Computed values

[DFT-r2SCAN] Ba₃CaS₆Sr₂ (C2/m): r2SCAN gap without the coupling = 2.58 eV